[PBEsol on r²SCAN geometries] In atom inserted into amorphous Si4O5N2, charge +1, mean over cells (remark: not checked against measurements; a learned potential made the glass): effective migration barrier over 10 Å, measured from the lowest site = 2.08 eV
[r²SCAN+rVV10 on r²SCAN geometries] amorphous SiOₓ (x = 1.5) containing one interstitial Mo atom, charge +1, mean over cells (remark: not checked against measurements; the glass is a bond-switching model; an electronic state is unsure; a saddle is unconfirmed): effective migration barrier over 10 Å, measured from the lowest site = 1.97 eV